Computed values

With HSE06, we obtain for a vacancy–Sn defect pair (V(Ga)–Sn(Ga)) in ZB gallium monoarsenide (charge 0, spin 1, about Cs symmetry, nucleus: As with 3 Ga at 2.44 to 2.46 Å, 3.71 Å from the atom with the most spin, mean of 2 alike) (remark: probably depends on the cell's size; rough, as it's sensitive to the k-mesh) a C_Q(⁷⁵As) of 50.0 MHz and a η_EFG of 0.30.